Simulation summary

At the ωB97X-D3(BJ) level, gaseous Ni(vtms)(CO)3⁺ (doublet, cation of: tricarbonyl(vinyltrimethylsilane)nickel) shows a distance from the Ni centre to the nearest ligand C atom of 1.972 Å, a center-to-ligand d_max(Ni–C) of 2.311 Å, a minimum bond angle θ(C–Ni–C) of 98 degrees, a max. bond angle C-Ni-C of 117 degrees, a smallest C-Ni-vtms angle of 112 degrees and a largest C-Ni-vtms angle of 114 degrees.